DFT results

crystal; symmetry; case; functional; result
tetragonal LaMo2B2N; I4/mmm; -; PBEsol; "average DOS within approximately ±0.2 eV of the Fermi level 0.341 states/eV per atom; unscreened plasma energy averaged over polarisation directions 5.358 eV; ab-plane unscreened plasma frequency 5.584 eV; intraband plasma frequency ω_p (E ∥ c) 4.874 eV; mean ρ_0 × λ over crystal directions 11.72 10⁻¹⁶ Ω m²; product of resistivity and electron mean free path in the ab plane 11.53 10⁻¹⁶ Ω m²"
rhombohedral HfTi2S6; R-3; with the lattice vectors of HfZr2S6; r²SCAN+D3(BJ); average Ti-site bond length (6 nearest neighbors) 2.478 Å